Calculated properties

[hybrid DFT (HSE06)] Nb5Ga3 (I4/mcm), r2SCAN structure: (ρ₀λ)_a, constant mean free path = 32.9 ×10⁻¹⁶ Ω m², resistivity–mean free path product for transport along c, constant-λ approximation = 14.0 ×10⁻¹⁶ Ω m², ρλ (constant λ, from direction-averaged σ) = 22.7 ×10⁻¹⁶ Ω m²
[hybrid DFT (HSE06)] Li2PdGa (F-43m), r2SCAN structure: ρ₀λ product (constant mean free path approximation) = 8.19 ×10⁻¹⁶ Ω m²